First-principles data

We ran r2SCAN+rVV10 on cubic Ni4YLa [F-43m] and found that its formation energy is -0.3 eV/atom.
When tetragonal Tl3CsCl4 [I4mm] (ion: Cl, by: vacancy, directions: 3) is calculated with r2SCAN+rVV10 (on a learned potential's structures, which DFT didn't relax again where its forces were small, with any size correction from that potential's own relaxations), the migration barrier for Cl by vacancies in all three directions is 0.24 eV.
We ran our DFT code (PBEsol) on Si: the Si(001) surface with 3 Ge and 1 Si added, structure 398a27 and found that its energy from the start is -1.87 eV.
When Rb3BaH5 [P63/mmc] is calculated with DFT (LDA), the volume is 22 Å³/atom.
We ran r2SCAN+rVV10 on tetragonal BiLiF4 [I4_1/a] and found that its calculated band gap is 5.4 eV.
We ran DFT-r2SCAN on PbBrF [P4/nmm] and found that its magnetic moment is 0.0 μB/atom.
When 1T-Nb2CS2 is calculated with rev-vdW-DF2, the barrier to sliding is 1.66 meV/Å².
When substitutional Na on the Ca site (Na_Ca) in orthorhombic CaTlI3 [Pnma] is calculated with the study of a defect (r2SCAN+rVV10, against HSE06's band edges, with one trapped carrier's self-interaction removed), the defect's formation energy in mid-gap, under the growth that favours it is 0.15 eV, the peak energy of the emission is 2.16 eV and the defect's classical barrier to capture is 1.37 eV.
We ran r2SCAN+rVV10 on trigonal PtCaF6 [P-31c] and found that its magnetic moment is 0.0 μB/atom.
When the cubic TlS (100) surface [Fm-3m] is calculated with DFT-PBE, the surface energy is 0.2 J/m2.
When rhombohedral Cs3As2Cl9 [R3m] (start: r²SCAN) is calculated with GW (G0W0 from r2SCAN), the calculated band gap is 4.8 eV.
We ran DFT-PBE on the tetragonal Al2Ir2Ba (100) surface [P4/nmm] and found that its surface energy is 1.1 J/m2.
When orthorhombic AlRu2Y2 [Immm] is calculated with DFT-r2SCAN, the density is 6.74 g/cm³, the cohesive energy is 5.39 eV/atom and the states at Fermi level is 0.705 per eV per atom.
We ran VASP (PBEsol with hybrid band edges) on GaAs with a GaP content of 20% and beryllium doping of 10^18.8 cm⁻³, for a growth temperature of 900 °C and an anion share of 0 and found that its log10 of the holes per cm³ is 18.79 and its supersaturation is -0.284 eV.
We ran DFT-r2SCAN on the trigonal Cu3Mg5Sb5 (0001) surface [P3m1] (another cut) and found that its surface energy is 0.6 J/m2.
We ran VASP (PBEsol with hybrid band edges) on Ga-doped SiGe (10% Ge, [Ga] = 10^19.55 cm⁻³) grown at 900 °C (remark: in holes, at the solubility limit) and found that its log10 of the doping limit per cm³ is 19.64.